Calculated properties

We ran rev-vdW-DF2 on PbC2O4 (C2/c, #15) (+1.6% biaxial strain in the (010) plane) and found that its calculated bandgap energy is 2.84 eV.
We ran HSE06 on LaPdIn2Si (I4mm) and found that its calculated bandgap energy is 0.00 eV.
When Fe9Al2Ge (P-3m1) is calculated with HISS, the calculated bandgap energy is 0.00 eV.
We ran r²SCAN on Au2Pd6V (C2/m, #12) and found that its calculated bandgap energy is 0.00 eV.